Computed values

[PET-OMAD-S (machine-learned potential)] cubic IrPdSi (iridium palladium silicide) in F-43m, No. 216: mean atomic volume = 14.7 A^3/atom
[r²SCAN] rhombohedral GaAlN2 (gallium aluminum nitride) in R-3m, No. 166, at 6 gigapascals (remark: doubtful): directionally averaged lattice thermal conductivity κL at room temperature = 25.98 W/mK, κL (⊥ c, 300 K) = 25.92 W/mK, c-axis lattice thermal conductivity at room temperature = 26.09 W/mK, lattice thermal conductivity (κxx + κyy + κzz)/3 at room temperature with one isotope per element = 26.24 W/mK
[QSGW] LiYPdPb in F-43m: calculated band gap Eg = 0.44 eV
[SevenNet-0 (machine-learned potential)] BaPtSnSi2 in I4mm: mean atomic volume = 23.3 A^3/atom
[GGA-PBEsol] Zr2ZnC in P63/mmc (remark: without LO-TO splitting): highest-frequency Γ mode without LO–TO splitting = 573 cm-1
[PET-MAD-S 1.6 (machine-learned potential)] monoclinic Sn2Pt2S7Te in Cm, No. 8, shear strain of +5.4% between the [001] and [010] directions: lowest zone-center optical phonon frequency (negative if imaginary) = 69.93 cm-1
[WC] tetragonal cobalt disilicide in P4/mmm, No. 123: magnetization M = 0.06 μB/atom
[GGA-PBEsol] rhombohedral LuSc3O6 (lutetium scandium oxide) in R-3, No. 148: bulk elastic modulus = 147 GPa
[r²SCAN] VWAgPt in Pmmm: mean atomic volume = 15.1 A^3/atom
[HISS] tetragonal Re-Co-Al compound Re2CoAl3 in P4/mmm, No. 123: lowest zone-center optical phonon frequency (negative if imaginary) = 117.0 cm-1
[BEEF-vdW] tetragonal Ca-Zn-Au compound CaZn3Au4 in P4/mmm, No. 123: density of states within about 0.2 eV of the Fermi energy = 0.323 states/eV per atom
[GGA-PBEsol] Rh2AgIn in P4/mmm: lowest zone-center optical phonon frequency (negative if imaginary) = 142.1 cm-1
[EAM (force field)] L12 AgCu3 in Pm-3m, No. 221: mean atomic volume = 13.5 A^3/atom
[r²SCAN] Ba2SrMoO6 in Fm-3m: formation energy = -2.89 eV per atom
[GGA-PBEsol] tetragonal Rh4ZnGe2 (rhodium zinc germanide) in P4/mmm, No. 123 (remark: without LO-TO splitting): highest-frequency Γ mode without LO–TO splitting = 277 cm-1
[PBE0-1/3] spinel magnesium orthosilicate: calculated band gap Eg = 8.66 eV; vs observed: Mg2SiO4 (forsterite, Pnma): optical gap = 7.5 eV (single crystal, onset of absorption, possibly excitonic, band gap may be higher, optical transmission)
[GGA-PBEsol] monoclinic Mg3Te2S in Cc, No. 9, at 1 gigapascals: mean atomic volume = 28.6 A^3/atom
[AK13] trigonal CaAl2C2 (calcium aluminum carbide) in P-3m1, No. 164: electron band mass = 0.44 m_e
[PBEsol+D3(BJ)] chalcopyrite magnesium germanium phosphide: formation energy = -0.25 eV per atom
[PET-OMAD-S (machine-learned potential)] tetragonal W-Mo-Pt compound W2MoPt in P4/mmm, No. 123: mean atomic volume = 15.3 A^3/atom
[GGA-PBEsol] monoclinic potassium cyanamide in C2/m, No. 12: calculated band gap Eg = 3.43 eV
[HSE] D019 WCo3 in P63/mmc, +3% biaxial strain in the (10-10) plane (remark: doubtful: the cell isn't fully relaxed): density of states within about 0.2 eV of the Fermi energy = 0.349 states/eV per atom, spin polarisation in the vicinity of the Fermi level = 25.25 %, largest atomic spin magnetic moment = 2.108 μ_B, energy difference ΔE with respect to the unstrained lattice = -163.1 meV atom⁻¹, mean biaxial stress (tension positive) = -10.27 GPa
[GGA-PBEsol] rhombohedral Sr2CuO2F in R-3m, No. 166: formation energy = -2.46 eV per atom
[HSE] NaAgYInI6 in R3, -2% biaxial strain in the (0001) plane: a-axis lattice constant = 7.764 angstrom, lattice parameter c = 22.94 angstrom, density = 4.559 g cm⁻³, avg. NN distance rNN = 3.090 angstrom, minimum distance from I to its nearest neighbors = 3.028 angstrom, longest I bond length in the first coordination shell = 3.543 angstrom